Simulation summary

Pt3Cu (11-20) (R-3m), 4.1 Å thick film by GGA-PBEsol => surface energy 2.39 J/m2
RuCo4Ni2 (100) (I4mm), 5.0 Å thick film by GGA-PBEsol (remark: doubtful: the cells may differ in a second way, such as a distortion that only some of them made, so their differences needn't come from the stated change) => surface energy 2.77 J/m2
CrIr5 (110) (P4/mmm), 7.6 Å thick film by PET-OMat-S (machine-learned potential) => surface energy 2.92 J/m2
trigonal Li2ZrF6 (11-20), 7.5 Å thick film by HISS (remark: doubtful: it includes the strain energy of another functional's geometry) => surface energy 0.96 J/m2
La2NiCuGe2 (11-20) (P-6m2), 6.2 Å thick film by GGA-PBEsol => surface energy 1.41 J/m2
Au3AgSn2 (010) (Cmcm), 7.6 Å thick film by r²SCAN (remark: doubtful: the cells may differ in a second way, such as a distortion that only some of them made, so their differences needn't come from the stated change) => surface energy 0.72 J/m2
BaHfAs2 (11-20) (P6_3/mmc), 4.0 Å thick film by HSE (remark: doubtful: it includes the strain energy of another functional's geometry) => surface energy 0.54 J/m2
YFe4As2 (P42/mnm), (100) surface, 3.6 Å film by MACE-MPA-0 (machine-learned potential) => surface energy 1.45 J/m2